Formula  Space group  Case  Method  Remark  Result
the reaction HCl* → Cl* + H* on Mo(110) precovered with 5.3 C per nm²  -  1.12 nm² cell  harmonic transition-state theory on optB88-vdW//rev-vdW-DF2  the same calculation in rev-vdW-DF2 missed its lab check on clean surfaces' barriers; an adsorbed state may be short-lived; the layer has a lower arrangement that the search missed; the saddle is mainly another motion than the bond's breaking  lg(k_fwd/s⁻¹) at 200 °C 12.5; lg(k_fwd/s⁻¹) at 300 °C 12.5; lg(k_fwd/s⁻¹) at 400 °C 12.6
β-ZrF4 (-111) surface  -  reaction Zr(acac)2* + F* + Hacac(g) → Zr(acac)3* + HF(g) at a top Zr atom (originally bonded to 6 F), 1.80 nm² slab cell  r2SCAN+rVV10  not checked against measurements  reaction energy ΔE for taking up the ligand 0.08 eV
InP (indium phosphide)  F-43m, cubic  coherent (111) twin boundary, twinned by rotation, polarity preserved  DFT (r2SCAN)  not checked against measurements  planar fault energy 9.4 mJ/m²; unrelaxed fault energy 9.6 mJ/m²
2×1-reconstructed Si(001), otherwise H-terminated  -  reaction GeH3* → GeH* + H2(g) (elimination from an adsorbed fragment; the group's H leaves with one of its own H atoms) at the two atoms of one dimer (Ge-GeH3 and Ge-H), in-plane supercell area 2.36 nm²  r2SCAN+rVV10  -  ZPE correction to Ea -0.12 eV; zero-point correction to ΔE_rxn, to the separated products -0.16 eV
the gas-phase reaction Rh(thd)(cod) + H2 → RhH(cod) + Hthd  -  cod: 1,5-cyclooctadiene, thd: 2,2,6,6-tetramethyl-3,5-heptanedionato  r2SCAN-D4//PBE0-D3(BJ)  not checked against measurements; the saddle lies below the separated products; oxidative addition wasn't searched  single-step enthalpy barrier at 298 K from separated reactants 105.1 kJ mol⁻¹
Cu substituting for Si at the Σ19 (331)[1-10] symmetric tilt grain boundary in diamond-cubic Si  -  substituting for Si 1.2 Å from the boundary plane, charge 0, one solute atom per 0.97 nm²  DFT (r2SCAN)  not checked against measurements  segregation energy relative to a substitutional site in bulk Si (negative = favorable segregation) -0.24 eV
methylated silica glass (SiCOH) with three Si atoms per methyl group (simulation cell Si30C10O55H30)  -  one Ne atom, transition-state geometry, bottleneck of one supercell, Si9O9 ring, centered 2.15 Å from the nearest atom of the pristine host, shortest guest–host distance 2.27 Å for Ne···H  r2SCAN+rVV10  the glass is a bond-switching model  net Bader charge of the neon atom -0.03 e; maximum displacement d_max of any glass atom 0.14 Å; glass-network distortion energy ΔE_dist 0.02 eV
monoclinic P21/c HfO2 co-doped with La (3.12%) and Nb (3.12%) on the cation sublattice  -  relaxed lattice parameters and positions (zero stress), one Hf30LaNbO64 SQS, no configurational averaging  r2SCAN+rVV10  -  εr^S (static, mean) 18.2; minimum principal static dielectric constant (clamped, constant strain) 14.8; intermediate principal clamped static permittivity ε^S 19.0; ε_max^S (static, largest principal value) 20.8
clean m-HfO2(001)  -  etch step *HfF2 + HF(g) → *HfF2-F + H (on 1 O) (HF splitting its H-F bond; once the site has reacted with 2 HF), 1.06 nm² slab cell  r2SCAN+rVV10  the saddle covers only a later part of the step; the saddle may be that of another motion; the surface is metastable, as it has a lower form  r(Hf-F) at the TS, bond formed 2.21 Å; F-H separation at the saddle point (bond broken in the reaction) 1.63 Å; lower bound on the imaginary-mode wavenumber of the transition state 157 1/cm
beta-Si3N4  P63/m  vacancy of N, charge -2, spin 1/2, on the N site with 3 Si at a mean 1.74 Å, about Cs symmetry, nucleus: N with 3 Si at 1.73 to 1.74 Å, 3.4 Å from the atom with the most spin, mean of 2 alike  hybrid DFT (HSE06)  -  ¹⁴N principal hyperfine coupling constant (smallest in magnitude) 2.12 MHz; nitrogen-14 hyperfine interaction tensor eigenvalue with the middle absolute value 2.19 MHz; largest-magnitude principal value of the ¹⁴N hyperfine tensor 3.98 MHz; core-polarization correction to the ¹⁴N Fermi-contact hyperfine coupling -0.46 MHz
TiCl4 on AlN(10-10) with OH on all top Al sites and H on all top N sites, one per site  -  molecularly adsorbed at 1.08 per nm²  rev-vdW-DF2//r2SCAN+rVV10  not checked against measurements; the surface is metastable, as it has a lower form  energy of adsorption, negative when adsorption is favorable -1.38 eV
amorphous HfSiO4  -  one H2O molecule, at one cell's bottleneck, in a ring of 2 Hf, 5 Si and 7 O atoms, centred 1.46 Å from the nearest atom of the undisturbed glass, closest contact H to O 1.60 Å  r2SCAN+rVV10  not checked against measurements; a learned potential made the glass; for the intact gas, which may also react with the glass; a lower path may be missing  percolation barrier for permeation through the glass, measured from the free gas 0.66 eV; migration energy Em (deepest site to the peak of the lowest-barrier path across the glass) 2.03 eV; ZPE correction to the permeation barrier 0.13 eV
α-cristobalite SiO2(101) with 4.9 single silanols per nm²  -  reaction O-SiMe3* + MoO2Cl2 → O-MoO2Cl* + SiMe3Cl (inhibitor's displacement; following O-H* + SiMe3(NMe2) → O-SiMe3* + HNMe2; the grafted Si is bonded to one O of the surface), 1.63 nm² cell  r2SCAN+rVV10  -  transition-state interatomic distance of the Mo–O bond made in the reaction 2.08 Å; transition-state interatomic distance of the Si–Cl bond made in the reaction 2.58 Å; TS bond length of the Si–O bond that is cleaved 2.38 Å; TS bond length of the Mo–Cl bond that is cleaved 2.52 Å; lower bound on ν‡ (imaginary mode, absolute value) 159 1/cm
Si₂Ge≡Si• centre near the HfO2/SiO2/Si0.75Ge0.25(001) interface, Si0.75Ge0.25 pseudomorphically strained to Si  -  0.4 Å into the Si0.75Ge0.25 from interface 1, the upper (001) face of Si0.75Ge0.25 against SiO2, total charge 0, reaction: Si• + H2 → Si-H + H  HISS + transition-state theory with a kT/h prefactor  one path at one site in one model; the released atom ends up bonded, not free; the same calculation in HSE06 missed its lab check  log10(kf/s⁻¹) with zero-point energy correction at 125 °C -1.6; log10(kf/s⁻¹) with zero-point energy correction at 400 °C 4.5
hydrogen-covered germanium (001) 2×1 surface  -  reaction Ge2H6(g) + H* → GeH3* + GeH4(g) (exchange with a surface group; the molecule's Ge atom gives one of its own H atoms to the leaving group, and takes the surface's) at a surface Ge atom, in-plane supercell area 2.56 nm²  transition-state theory on ωB97M-V//r2SCAN+rVV10  not checked against measurements  log10 of the reaction rate per free site in s⁻¹ from the gas at 1 Torr and 300 °C -8.7; log10 of the reaction rate per free site in s⁻¹ from the gas at 1 Torr and 400 °C -6.9; log10 of the reaction rate per free site in s⁻¹ from the gas at 1 Torr and 500 °C -5.5; log k (base 10, s⁻¹) referenced to the adsorbed state, T = 300 °C -1.8; log k (base 10, s⁻¹) referenced to the adsorbed state, T = 400 °C 0.5; log k (base 10, s⁻¹) referenced to the adsorbed state, T = 500 °C 2.3
bare ruthenium(0001)  -  reaction Ta(NMe2)5 → C10H29N5Ta* + H* (by C-H scission; Ta(NMe2)5 = pentakis(dimethylamido)tantalum) at a full inhibitor layer of acetic acid (bound by AcOH → C2H3O2* + ½ H2; 7.6 per nm²), less one molecule per cell,, in-plane cell area 1.57 nm²  r2SCAN+rVV10  -  interatomic distance between the reacting carbon and hydrogen atoms at the transition state 1.73 Å; interatomic distance between the reacting hydrogen and ruthenium atoms at the transition state 1.91 Å; interatomic distance between the reacting carbon and ruthenium atoms at the transition state 3.31 Å
a-InGaZnO (In:Ga:Zn = 1:3:6)  -  O atom (bonded to 1 Ga and 2 Zn; 3.69 Å from the defect) at interstitial H (charge -1; as a hydroxyl; nearest metals Zn at 2.4 Å, Zn at 2.4 Å, Zn at 2.6 Å, Zn at 2.7 Å and In at 2.7 Å)  DFT (r2SCAN)  not checked against measurements; a learned potential made the glass; it may ionize in a larger cell; metals trap two of the electrons, and in HSE06 such forms are almost never as stable as charge +1; without the cell's charged background, about 0.2 eV higher per unit of positive charge; with the core hole its sign may differ  initial-state O 1s core-level binding energy shift relative to the O average in the defect-free film -0.42 eV; O 1s binding energy shift in the initial-state approximation, relative to the same atom without the defect 0.00 eV
5L WSe2 (AbA BcB AbA BaB AbA)  -  sites labeled bottom to top, uppercase for anions and lowercase for cations  optB86b-vdW  not checked against measurements  avg. ESP at layer 2 atoms minus avg. ESP at layer 1 atoms (bottom-up numbering) -39.2 mV; avg. ESP at layer 3 atoms minus avg. ESP at layer 2 atoms (bottom-up numbering) 48.1 mV; avg. ESP at layer 4 atoms minus avg. ESP at layer 3 atoms (bottom-up numbering) 0.5 mV; avg. ESP at layer 5 atoms minus avg. ESP at layer 4 atoms (bottom-up numbering) -8.8 mV
amorphous Ta2O5 with 4.7 OH/nm²  -  reaction Hf(OiPr)4 → Hf(OiPr)3* + OiPr* (Hf(OiPr)4 = tetraisopropoxohafnium), in-plane cell area 1.27 nm²  r2SCAN+rVV10  not checked against measurements; one patch of a glass that a learned potential made; the slab has a lower form  ΔEr for forming the adsorbed products from the non-interacting reactants -3.16 eV
gas-phase reaction AlH2(NHtBu) → AlH + tBuNH2  -  -  ωB97M(2)//PBE0-D3(BJ)  not checked against measurements  ΔH_298K for the reaction 209.8 kJ mol⁻¹
β-ZrF4 (100) surface  -  reaction Zr(HCOO)3* + F* → Zr vacancy + ZrF(HCOO)3(g) at a top Zr atom (originally bonded to 6 F), 1.54 nm² slab cell  rev-vdW-DF2//r2SCAN+rVV10  not checked against measurements  E_des of the etch product 3.83 eV
gas-phase reaction [VEt4]2 → 2 VEt4  -  -  ωB97M(2)//PBE0-D3(BJ)  not checked against measurements; a ground state's spin is unsure; a species has a lower, rearranged form; the dimer is a loose pair  reaction enthalpy for dissociation at 298 K 14.0 kJ mol⁻¹
gaseous CH2=CHCN  -  name: acrylonitrile  ωB97X-D3(BJ)  -  zero-point energy correction 1.396 eV; harmonic frequency of the softest vibrational mode 237 1/cm; max. harmonic vib. freq. 3277 1/cm
H2O2 on fluorinated wurtzite ZnO(10-10) with 11.9 F/nm²  -  molecularly adsorbed at 0.75 per nm²  ωB97M-V//r2SCAN+rVV10  not checked against measurements; the surface is metastable, as it has a lower form  energy of adsorption, negative when adsorption is favorable -1.02 eV